First-principles data

With r²SCAN+rVV10, we obtain for the reaction Ta(NMe2)5 → Ta(NMe2)4* + NMe2* (Ta(NMe2)5 = pentakis(dimethylamido)tantalum) at a full inhibitor layer of aniline (bound by aniline → C6H6N* + ½ H2; 2.0 per nm²) on clean (110) surface of tungsten (in-plane cell area 1.48 nm²) a QTAIM charge of the reacting W atom at the transition state of 0.30 e, a QTAIM charge of the reacting Ta atom at the transition state of 2.50 e and a QTAIM charge of the reacting N atom at the transition state of -1.16 e.